Simulation summary

Calculations on the gas-phase dissociation iPrNH2 → iPr + NH2 (parent molecule: isopropylamine) with ωB97M-V//ωB97X-D3(BJ) (remark: not checked against measurements) yield a bond dissociation energy at 0 K of 3.59 eV.
With ωB97M-V//ωB97X-D3(BJ), we obtain for the gas-phase dissociation SeO(OH)2 → Se(OH)2 + O (remark: not checked against measurements) a bond dissociation energy at 0 K of 4.03 eV.